First-principles data

When an O atom (bonded to 3 In; 3.12 Å from the defect) at interstitial H (charge -1; as a hydroxyl; nearest metals Ga at 2.4 Å, Ga at 2.4 Å, In at 2.6 Å, In at 2.7 Å and In at 2.9 Å) in a-InGaZnO₄ obtained at a quenching rate of 3 K ps⁻¹ is calculated with DFT (r2SCAN) (remark: such values missed their lab check; a learned potential made the glass; metals trap two of the electrons, and in HSE06 such forms are almost never as stable as charge +1), the quadrupole coupling C_Q of ¹⁷O is 4.27 MHz and the field-gradient asymmetry η is 0.26.